Q: What does DFT-LDA give for MgSn₃S₂Se₂ [R3m]?
A: The computed electronic band gap is 0.0 eV.

Task: estimate the DFT (PBEsol) result for ZnCdCu₄O₆ [Pmm2].
Answer: frequency of the lowest Γ-point optical mode (negative values denote imaginary frequencies) 64.08 cm⁻¹

Task: estimate the optB88-vdW result for HfCu₃Se₄ [P4̄3m] (remark: doubtful: it includes the strain energy of another functional's geometry).
Answer: ΔHf -0.5 eV/atom

Task: estimate the r2SCAN meta-GGA result for BeCdSi2As4 [I-4] (-0.75% uniaxial strain along [001]).
Answer: V/N 21 Å^3/atom

Task: estimate the HSE03 result for SrCaMg3Ga [R3m].
Answer: V/N 28 Å^3/atom

Task: estimate the DFT (PBEsol) result for Mg₃HgSe₂Te₂ [P3m1] (at the lattice parameters of Cd₃HgSe₂Te₂) (remark: without LO-TO splitting).
Answer: ω_max(Γ) 282 cm⁻¹

Q: What does HSE06 hybrid DFT give for ZrTa₃C₄ [Cmmm]?
A: The computed electronic band gap is 0.0 eV.

Q: What does rSCAN give for Ta6PdSb [Pm-3]?
A: The V/N is 18 Å^3/atom.

Task: estimate the TM result for Heusler MgNi₂In [Fm3̄m].
Answer: D(E) averaged from about 0.2 eV below to about 0.2 eV above EF 0.607 states/eV per atom and Fermi velocity averaged over the Fermi surface 5.575 10⁵ m/s

Task: estimate the r2SCAN meta-GGA result for CaZrSb2 [R3m].
Answer: D(E) averaged from about 0.2 eV below to about 0.2 eV above EF 0.261 states/eV per atom and Fermi velocity averaged over the Fermi surface 5.299 10⁵ m/s

Task: estimate the optB88-vdW result for Mn₂IrB₂ [Cmmm].
Answer: computed electronic band gap 0.0 eV

Q: What does HSE06+D3 give for NiO2 [P63mc] (+1.5% biaxial strain in the (0001) plane) (remark: doubtful: two programs disagree under rVV10)?
A: The c-axis length is 9.025 Å.

Task: estimate the r2SCAN+SOC result for PtPdAgSi [P4mm] (remark: doubtful: it includes the strain energy of another functional's geometry).
Answer: ΔHf -0.4 eV/atom

Q: What does HSE06 hybrid DFT give for MgZrIrIn [F4̄3m]?
A: The computed electronic band gap is 1.1 eV.

Task: estimate the DFT (PBEsol) result for K₂ThSnSe₂S₂ [P2/m].
Answer: V/N 29 Å^3/atom

Q: What does DFT (PBEsol) give for ZnIn₂GeN₄ [I4̄2m]?
A: The ΔHf is -0.1 eV/atom.

Task: estimate the DFT-LDA result for In₂Ga₃P₃Se₃ [Pmm2].
Answer: ΔHf -0.4 eV/atom

Task: estimate the DFT (PBEsol) result for Hg₃ZnSTe₃ [Amm2].
Answer: highest phonon frequency at q = 0 for the cell used in the calculation 222.8 cm⁻¹

Task: estimate the DFT (PBEsol) result for K₂Sn₂TeSe₅ [P1] (remark: doubtful: it relaxed to a cell whose proportions differ from the given one's by over 8%).
Answer: V/N 33 Å^3/atom

Q: What does PET-OMat-S (machine-learned potential) give for Mn₆InGaC₂ [Fm3̄m]?
A: The isotropic shear modulus μ (Hill approximation) is 67.85 GPa, the Hill Young's modulus EH is 173.5 GPa, the highest phonon frequency at q = 0 for the cell used in the calculation is 650.6 cm⁻¹, the ΔH_mix relative to Mn₃InC (Pm3̄m) and Mn₃GaC (Pm3̄m) is 10.69 meV/atom, the Voigt-Reuss-Hill Poisson ratio ν_VRH is 0.279 and the speed of sound (longitudinal, polycrystalline) is 5.344 km/s.

Task: estimate the r2SCAN meta-GGA result for Mg2Bi2AsP [C2].
Answer: ΔHf -0.2 eV/atom

Q: What does DFT (PBEsol) give for MoRu₂Ni [P6̄m2] (P = 4.5 GPa)?
A: The V/N is 13 Å^3/atom.

Q: What does r2SCAN meta-GGA give for BaAuZn₂Ga [I4mm]?
A: The (ρλ)_c is 24.39 10⁻¹⁶ Ω m².

Task: estimate the RPA@r2SCAN result for Ca2Pd4SiGeAs2 [Amm2].
Answer: ΔH_mix relative to CaPd₂SiAs (I4mm) and CaPd₂GeAs (I4mm) -2.534 meV/atom